Computed values

trigonal Zr3TiC2Se2 (P3m1); r2SCAN; field gradient Vzz (Ti) 0.72 ×10²¹ V/m²; field gradient's asymmetry (Ti) 0.00; quadrupole coupling size (Ti) 4.33 MHz; highest NQR line (Ti) 0.927 MHz
Fr3MnO4 (Imm2); r2SCAN+U+rVV10; field gradient Vzz (Mn) 0.59 ×10²¹ V/m²; field gradient's asymmetry (Mn) 0.35; quadrupole coupling size (Mn) 4.71 MHz; highest NQR line (Mn) 1.38 MHz
tetragonal SrCuAgSn2 (I-4m2); r2SCAN; absorption of a small sphere in water (400 to 700 nm) 16 μm²/μm³; absorption of a small sphere in water (700 to 1350 nm) 11 μm²/μm³
rhombohedral TaP2Se6 (R3); r2SCAN+rVV10; interband ε2 (3 eV) 6.8; interband ε2 (5 eV) 8.1